We ran HSE06 on the Fe-Cl pair (Fe_Ga–Cl_O) in beta-Ga₂O₃ (C2/m) (in its lowest form at each charge) (remark: the supercell may bias an open shell's anisotropy; not checked against measurements) and found that its strain derivative of the formation energy in charge state 0 under tensile biaxial strain in the (001) plane is -182 meV/% and its strain coefficient of the formation energy for uniaxial stress along [100], tension positive, charge state q = 0 is -30 meV/%.